Relaxed structures from a DFT study of Sr on Al's site in GaAlAs2 (P-4m2)

They can include metastable forms and reference structures, such as a clean host or a free molecule. Learned potentials proposed many of the starting structures, and made any amorphous part.

A periodic cell (Al11As24Ga12Sr, net moment 1 μB), relaxed in DD-RSH-CAM:
48
Lattice="-4.0142 -8.0284 -5.6691 4.0142 -8.0284 5.6691 -8.0284 4.0142 5.6691" pbc="T T T"
Al -6.022 -6.021 -2.944
Sr -1.863 -6.419 -2.508
As -2.031 -12.109 -1.461
As -6.03 -7.998 -1.466
As -5.982 -4.046 -1.505
As -1.999 -3.815 -1.328
As -2.035 -8.776 -0.906
Ga -7.979 -3.97 -0.096
Ga -4.02 -3.933 -0.004
Ga -4.158 -8.072 0.116
As -7.84 -1.95 1.221
As -0.063 -14.056 1.329
As -8.012 -5.969 1.373
As -4.01 -5.981 1.399
As -0.001 -5.975 1.355
As -3.969 -1.958 1.445
As 0.025 -1.936 1.439
As -4.086 -10.105 1.494
As 0.02 -10.115 1.461
Al -2.016 -10.036 2.821
Al -10.011 -6.131 2.764
Al -6.027 -6.01 2.804
Al -1.984 -5.995 2.778
Al -5.998 -1.951 2.765
Al -1.968 -1.991 2.835
Al -6.092 -10.053 2.866
As -6.048 -12.06 4.235
As -6.039 -8.009 4.204
As -1.981 -7.99 4.154
As 1.98 -8.015 4.174
As -6.04 -3.982 4.178
As -2.016 -4.005 4.205
As -6.044 0.033 4.204
Ga -8.048 -8.055 5.631
Ga -3.984 -7.976 5.571
Ga -0.005 -8.022 5.63
Ga 3.961 -7.997 5.615
Ga -4.03 -3.988 5.629
Ga -4.034 0.038 5.624
Ga -0.025 -4.03 5.653
Ga -8.019 0.106 5.665
Ga -7.927 -4.068 5.76
As -4.034 -6 7.037
As -4.027 -1.977 7.047
As -0.046 -6.03 7.07
Al -6.035 -2.03 8.441
Al -6 -6.008 8.49
Al -2.046 -6 8.463

A periodic cell (Al11As24Ga12Sr, charge +1, net moment 2 μB), relaxed in DD-RSH-CAM with forces of up to 0.17 eV/Å left:
48
Lattice="-4.0142 -8.0284 -5.6691 4.0142 -8.0284 5.6691 -8.0284 4.0142 5.6691" pbc="T T T"
Al -6.004 -6.043 -2.921
Al -2.049 -10.157 -2.831
As -5.985 -4.036 -1.497
As -2.045 -12.122 -1.398
As -6.07 -7.992 -1.431
As -2.018 -4.018 -1.412
As -2.115 -8.604 -0.955
Ga -8.031 -4.082 -0.152
Ga -0.04 -12.113 0.029
Ga -4.006 -4 -0.026
Ga -0.048 -3.945 -0.011
Ga -4.206 -8.052 0.146
Ga 0.022 -8.085 0.134
As -7.403 -1.933 0.899
As -8.071 -5.967 1.441
As -4.052 -5.978 1.437
As -0.002 -5.973 1.384
As -3.927 -1.995 1.407
As 0.002 -1.963 1.437
As 0.039 -14.069 1.461
As -4.1 -10.103 1.507
As 0.005 -10.127 1.483
Al -2.037 -10.024 2.823
Al 1.978 -6.054 2.812
Al -6.058 -5.992 2.833
Al -1.999 -5.95 2.772
Sr -9.479 -2.503 2.84
Al -5.886 -1.956 2.832
Al 2.006 -10.091 2.868
Al -6.103 -10.043 2.871
Al -1.97 -1.984 2.864
As -1.953 -7.955 4.127
As -6.101 -12.06 4.238
As -6.092 -8.004 4.22
As 1.989 -8.048 4.206
As -6.102 -3.978 4.222
As -2.057 -3.994 4.237
As -6.074 0.044 4.222
Ga -3.998 -7.862 5.485
Ga -0.003 -8.021 5.636
Ga 3.94 -7.984 5.68
Ga -4.068 -3.971 5.661
Ga -0.058 -4.028 5.676
Ga -4.07 0.042 5.652
As -4.058 -5.996 7.071
As -0.03 -6.034 7.085
As -4.055 -1.964 7.079
Al -2.04 -6.008 8.46

A periodic cell (Al11As24Ga12Sr, charge +1), relaxed in DD-RSH-CAM with forces of up to 0.16 eV/Å left:
48
Lattice="-4.0142 -8.0284 -5.6691 4.0142 -8.0284 5.6691 -8.0284 4.0142 5.6691" pbc="T T T"
Al -5.994 -6.04 -2.919
Al -2.045 -10.154 -2.84
As -5.974 -4.038 -1.501
As -2.044 -12.117 -1.399
As -6.08 -7.999 -1.438
As -2.015 -4.042 -1.426
As -2.113 -8.606 -0.953
Ga -8.027 -4.073 -0.157
Ga -0.038 -12.096 0.028
Ga -3.994 -4.001 -0.027
Ga -0.057 -3.938 -0.012
Ga 0.029 -8.065 0.131
Ga -4.214 -8.041 0.139
As -7.413 -1.929 0.913
As 0.037 -14.074 1.43
As -8.066 -5.964 1.431
As -4.046 -5.982 1.443
As -0.012 -5.965 1.393
As -3.948 -1.988 1.395
As -4.096 -10.093 1.493
As 0.003 -10.11 1.483
As -0.013 -1.976 1.453
Al -2.041 -10.026 2.824
Al -6.057 -5.996 2.829
Al -2.002 -5.96 2.785
Al 1.975 -6.048 2.813
Sr -9.422 -2.558 2.844
Al -5.89 -1.949 2.847
Al 2.006 -10.088 2.884
Al -6.097 -10.044 2.861
Al -1.991 -1.991 2.866
As -1.974 -7.97 4.144
As -6.098 -12.056 4.23
As -6.09 -8.009 4.213
As 1.986 -8.041 4.203
As -6.098 -3.984 4.218
As -2.049 -3.999 4.238
As -6.076 0.049 4.227
Ga -4.016 -7.853 5.505
Ga -0.005 -8.008 5.636
Ga 3.941 -8 5.678
Ga -4.062 -3.969 5.659
Ga -0.055 -4.03 5.677
Ga -4.074 0.036 5.656
As -4.061 -5.982 7.079
As -0.023 -6.031 7.089
As -4.055 -1.97 7.081
Al -2.037 -6.006 8.46

A periodic cell (Al11As24Ga12Sr, charge -1), relaxed in HSE06:
48
Lattice="-4.0142 -8.0284 -5.6691 4.0142 -8.0284 5.6691 -8.0284 4.0142 5.6691" pbc="T T T"
Al -6.047 -6.063 -2.945
Sr -1.992 -5.571 -2.572
As -2.041 -11.996 -1.482
As -5.991 -4.077 -1.5
As -6.005 -8.023 -1.446
As -1.981 -8.136 -1.283
As -1.996 -3.238 -0.882
Ga -0.06 -12.092 -0.059
Ga -7.989 -4.055 -0.077
Ga -4.009 -8.1 0.02
Ga 0.015 -8.104 0.048
Ga -4.092 -3.97 0.078
As -0.14 -14.102 1.263
As -7.871 -2.052 1.251
As -4.043 -10.089 1.448
As 0.014 -10.121 1.43
As -8.015 -6.029 1.392
As -4.01 -6.048 1.403
As 0.018 -6.021 1.383
As -4.035 -1.964 1.494
As 0.086 -1.928 1.496
Al -6.054 -10.069 2.837
Al -2.001 -10.064 2.817
Al -6.02 -6.039 2.815
Al -1.982 -6.009 2.786
Al -6.044 -1.995 2.823
Al -1.974 -1.998 2.816
Al -9.975 -5.949 2.876
As -6.042 -12.082 4.223
As -6.036 -8.048 4.221
As -1.974 -8.019 4.165
As 1.984 -7.928 4.152
As -6.048 -4.027 4.222
As -2.015 -4.015 4.217
As -6.05 0.008 4.235
Ga -3.968 -8.077 5.585
Ga 0.01 -8.054 5.632
Ga 3.958 -8.063 5.6
Ga -4.033 -4.035 5.631
Ga -0.009 -4.034 5.648
Ga -4.008 -0.006 5.631
Ga -7.951 0.083 5.774
As -4.04 -6.066 7.031
As -4.017 -2.017 7.047
As -0.064 -6.05 7.053
Al -2.056 -6.034 8.467
Al -6.023 -5.927 8.476
Al -6.021 -1.925 8.462

A periodic cell (Al11As24Ga12Sr, charge -1), relaxed in DD-RSH-CAM:
48
Lattice="-4.0142 -8.0284 -5.6691 4.0142 -8.0284 5.6691 -8.0284 4.0142 5.6691" pbc="T T T"
Al -6.045 -6.066 -2.947
Sr -1.988 -5.542 -2.56
As -2.04 -11.991 -1.487
As -6.005 -8.024 -1.454
As -5.993 -4.079 -1.509
As -1.979 -8.12 -1.297
As -2 -3.208 -0.866
Ga -0.059 -12.097 -0.057
Ga -7.991 -4.058 -0.078
Ga -4.008 -8.102 0.015
Ga 0.015 -8.105 0.047
Ga -4.098 -3.973 0.079
As -0.128 -14.106 1.275
As -7.882 -2.057 1.261
As 0.012 -10.124 1.434
As -4.01 -6.052 1.405
As -8.014 -6.032 1.396
As 0.018 -6.023 1.385
As -4.044 -10.09 1.451
As -4.039 -1.966 1.501
As 0.089 -1.929 1.504
Al -6.055 -10.07 2.836
Al -2.002 -10.064 2.815
Al -6.019 -6.042 2.814
Al -1.982 -6.01 2.785
Al -6.05 -1.998 2.824
Al -1.974 -2 2.814
Al -9.971 -5.943 2.877
As 1.985 -7.923 4.144
As -6.042 -12.084 4.217
As -6.036 -8.049 4.216
As -1.974 -8.02 4.159
As -6.048 -4.031 4.216
As -2.014 -4.016 4.21
As -6.052 0.007 4.227
Ga -3.969 -8.082 5.586
Ga 0.012 -8.059 5.631
Ga 3.958 -8.068 5.601
Ga -4.033 -4.038 5.629
Ga -0.008 -4.036 5.647
Ga -4.009 -0.008 5.628
Ga -7.95 0.083 5.774
As -4.042 -6.07 7.035
As -4.017 -2.019 7.05
As -0.063 -6.053 7.057
Al -2.056 -6.035 8.464
Al -6.023 -5.925 8.474
Al -6.021 -1.919 8.46
